Calculated properties

tetragonal tungsten disilicide in I4/mmm was studied in PBEsol, where its formation energy from the elements equals -0.4 eV atom⁻¹. In the lab, it shows a formation enthalpy of -94.1 kJ/mol (298 K).
Within PET-OMat-S (machine-learned potential), orthorhombic VRe3 in Cmmm is found to have a formation energy from the elements of 0.0 eV atom⁻¹.
rhombohedral La2MnFeO6 in R-3 was studied in PBEsol (remark: not the ground state), where its formation energy from the elements equals -2.6 eV atom⁻¹.
Within SevenNet-0 (machine-learned potential), orthorhombic SiO2 (silica) in C2221 is found to have a formation energy from the elements of -2.8 eV atom⁻¹. In the lab, SiO2 (α) shows a formation enthalpy of -910.7 kJ/mol (single crystal, 298.15 K, calorimetry).